Computed values

Compound; Case; Method; Remark; Reaction energy (electronic) [eV]; Gibbs free energy of reaction at 200 °C and 1 bar partial pressure of each gas [eV]; Gibbs free energy of reaction at 300 °C and 1 bar partial pressure of each gas [eV]; Gibbs free energy of reaction at 400 °C and 1 bar partial pressure of each gas [eV]
reaction Ti(N(CH3)2)4(g) + 2/3 Si3H8(g) → TiSi2(s) + 2 HN(CH3)2(g) + 2 CH3NCH2(g) + 8/3 H2(g); -; rev-vdW-DF2; this method missed its lab check, putting depositions too far uphill; 2.00; -1.23; -1.85; -2.47
reaction Zr(N(CH3)2)3Cp(g) + 4 SiH3Cl(g) → ZrSi2(s) + CpH(g) + 3 CH3NCH2(g) + 2 SiCl2(g) + 7 H2(g); -; rev-vdW-DF2; this method missed its lab check, putting depositions too far uphill; 6.36; 0.63; -0.41; -1.45
the reaction HfBr4(g) + 4/3 Si3H8(g) → HfSi2(s) + 2 SiBr2(g) + 16/3 H2(g); -; RPBE//rev-vdW-DF2; this method missed its lab check, putting depositions too far uphill; 3.39; 0.48; -0.06; -0.61
reaction Ru(CH3)Cp(CO)2(g) + 23/4 NH3(g) → Ru(s) + 23/4 HCN(g) + 2 CO(g) + 37/4 H2(g) + 1/4 CH4(g); -; r2SCAN+rVV10//rev-vdW-DF2; this method missed its lab check, putting depositions too far uphill; 14.96; 5.99; 4.58; 3.16
reaction Ni(CH2CHCH2)Cp(g) + 2 SiH3CH3(g) → NiSi2(s) + CpH(g) + 3/2 C2H2(g) + 7/2 H2(g) + 2 CH3(g); -; RPBE//rev-vdW-DF2; this method missed its lab check, putting depositions too far uphill; 5.81; 2.14; 1.48; 0.82
the reaction 1/2 [NiCl2]2(g) + 2/3 SiH3CH3(g) → Ni(s) + 2/3 SiCl3CH3(g) + H2(g); -; r2SCAN+rVV10//rev-vdW-DF2; this method missed its lab check, putting depositions too far uphill; -2.35; -2.39; -2.39; -2.40
reaction Co(iPr-amd)2(g) + 4 SiH3Cl(g) → CoSi2(s) + 2 CH3CH(CH3)NCCH2(g) + 2 SiCl2(g) + 2 CH3CN(g) + C2H4(g) + 9 H2(g); iPr-amd: N,N'-diisopropylacetamidinate; r2SCAN+rVV10//rev-vdW-DF2; this method missed its lab check, putting depositions too far uphill; 9.21; 0.41; -1.14; -2.70
reaction Al(CH3CH(CH2)CH3)3(g) + 1/2 [Cu(iPr-amd)]2(g) → CuAl(s) + HiPr-amd(g) + 3 CH3C(CH2)CH3(g) + H2(g); HiPr-amd: N,N'-diisopropylacetamidine, iPr-amd: N,N'-diisopropylacetamidinate; optB88-vdW//rev-vdW-DF2; this method missed its lab check, putting depositions too far uphill; 1.18; -1.80; -2.35; -2.90
the reaction Cu(acac)2(g) + 2 AlH3(N(CH3)3)(g) → Cu(s) + 2 AlH2(acac)(g) + 2 N(CH3)3(g) + H2(g); acac: acetylacetonate; optB88-vdW//rev-vdW-DF2; this method missed its lab check, putting depositions too far uphill; -3.29; -4.71; -4.98; -5.24
reaction Rh(EtCp)(chd)(g) + 69/4 O2(g) → Rh(s) + 13 CO2(g) + 17/2 H2O(g); chd: 1,3-cyclohexadiene; r2SCAN+rVV10//rev-vdW-DF2; this method missed its lab check, putting depositions too far uphill; -70.88; -72.42; -72.83; -73.25
the reaction Zr(N(CH3)2)3Cp(g) + 4 Al(C2H5)3(g) → ZrAl3(s) + Al(C2H5)2Cp(g) + 3 CH3NCH2(g) + 10 C2H4(g) + 13/2 H2(g); -; RPBE//rev-vdW-DF2; this method missed its lab check, putting depositions too far uphill; 10.78; -0.80; -2.82; -4.82
reaction Co(tmeda)Cl2(g) + 2/7 (CH3)2NNH2(g) → Co(s) + 6/7 tmeda(g) + 1/7 CH3N(CH3)CHCHN(CH3)CH3(g) + 4/7 HCN(g) + 2 HCl(g); tmeda: tetramethylethylenediamine; RPBE//rev-vdW-DF2; this method missed its lab check, putting depositions too far uphill; 1.33; -0.55; -0.87; -1.19